DFT results

We ran r²SCAN on a (001) slab of Ti₂FeSi₂ (titanium iron silicide) (C2/m, #12) (Ti-terminated, with Si beneath) and found that its E_vac − E_F is 3.9 eV. We ran r²SCAN on the (111) L21 ScNi₂Sn surface (Ni-terminated, with Sn beneath) and found that its E_vac − E_F is 4.3 eV.